formula	space group	system	method	mean hole mass in HSE06 [mₑ]	hole mass in HSE06, in the lightest direction [mₑ]	hole mass in HSE06, in the heaviest direction [mₑ]	density-of-states mass of the holes in HSE06 [mₑ]	assured density-of-states mass of the holes in HSE06 [mₑ]	complexity factor of the holes in HSE06
rhombohedral Tl2BaTe2	R-3m	carriers: holes	a calculation of masses (PBEsol's bands fitted to HSE06's, with spin-orbit coupling)	0.30	0.24	0.62	0.31	0.31	1